First-principles data

[MoO(C6H4O2)(C6H5O2)2]⁰(aq), distorted octahedral, singlet, ligand bound by 4 phenolic O and 1 phenolic OH, protonated at coordinated phenolic O and phenolic O; ligand, in any protonation state: catecholate by B3LYP-D4/C-PCM with no outer waters → shortest bond length from Mo to the ligand's phenolic O 1.898 Å, longest bond length from Mo to the ligand's phenolic O 1.971 Å, bond length from Mo to the ligand's phenolic OH 2.425 Å, bond length from Mo to oxo 1.691 Å